According to GGA-PBEsol, barium disilicide (010) (C2/m) (4.2 Å thick film) has an E_surf of 0.71 J m-2.
At the HSE level, VW8 (110) (I4/mmm) (6.6 Å thick film) shows a calculated E_gap of 0.00 eV.
At the HSE level, BaSrB2F10 (Imm2) shows an average distance between Sr and its 13 nearest neighbours of 2.865 Å.
According to HSE06+D3, a two-dimensional structure of ordered ZrSe1.5Te0.5 (C2/m) (N = 2 layers) has a CBM depth below vacuum of 4.98 eV.
According to GW (G0W0 from r2SCAN), an As atom occupying a N lattice site in SrCa2N2 (P-3m1) (1 in every 12 substituted) has a calculated widest gap in the density of states around EF of 2.382 eV and a calculated E_LUMO − E_HOMO of 2.382 eV.
At the vdW-DF2 level, a two-dimensional structure of MoVTe4 (Cm) (1L) (remark: doubtful: it includes the strain energy of another functional's geometry) shows a formation enthalpy of 0.09 eV/atom.
According to r²SCAN, CsRb3Br4F4 (Amm2) has a cell volume per atom of 27.9 Å^3/atom.
According to AM05, a neutral Al vacancy (site 2 of 3) in Y2Pd3AgAl4 (P-4m2) (30-atom cell) has an electronic density of states near the Fermi level (within about 0.4 eV) of 0.607 states/eV per atom.